DFT results

| Crystal | System | Theory | Remark | Result |
|---|---|---|---|---|
| interstitial H in the near-interface region of the Al2O3/GaN(0001) system | amorphous Al2O3 side of interface 1, 3.7 Å in, GaN Ga face (0001), bonds to 1 O when q = +1, to 2 Al when q = -1 | DFT-r2SCAN | one site in one model; a metastable level in HSE06; the same calculation in HSE06 missed its lab check | ε(0/-1) − E_VBM, GaN 0.54 eV |
| N vacancy near the interface of a Si3N4 layer on the polar faces of GaN | depth 1.4 Å in a-Si3N4 from interface 2 with the N face (000-1) of GaN, site with 3 Si neighbours | DFT-r2SCAN | one site in one model; one charge is only metastable; the same calculation in HSE06 missed its lab check | ε(+1/0) − E_VBM, GaN 2.63 eV |
| near-interface O vacancy in SiO2/GaN(1-100) | at a depth of 1.4 Å in amorphous SiO2 from interface 2, 2-fold coordinated by Si | DFT-r2SCAN | one site in one model; a metastable level in HSE06; the same calculation in HSE06 missed its lab check | ε(+2/+1) − E_VBM, GaN 1.20 eV; ε(+1/0) − E_VBM, GaN 0.68 eV |